First-principles data

Crystal, System, Method, Remark, Segregation energy from the film's middle (negative if favorable) [eV per N]
isolated slab of 6 cation layers cleaved from bulk rutile TiO2 (P42/mnm) along the (110) plane, "2×1 cell, bare, doped with 1 N for O and 1 F for O per 38 Å² cell, dopants in the outermost cation layer", one-shot HSE06 on r²SCAN+rVV10 orbitals and geometries, the same calculation in r2SCAN+rVV10 missed its lab check, -0.369
a free-standing (111) film of 6 cation layers cut from monoclinic (P21/c) Hf0.5Zr0.5O2, "Hf and Zr in alternate planes, bare, doped with 2 N for O and 1 O vacancy per 49 Å² cell, dopants in the second cation layer", r²SCAN+rVV10, this method missed its lab check; includes a lasting rearrangement of the host, -0.395
isolated slab of 6 cation layers cleaved from bulk rutile SnO2 (P42/mnm) along the (110) plane, "2×1 cell, bare, doped with 2 N for O and 1 O vacancy per 43 Å² cell, dopants in the outermost cation layer", LDA on r²SCAN+rVV10 geometries, the same calculation in r2SCAN+rVV10 missed its lab check, -1.150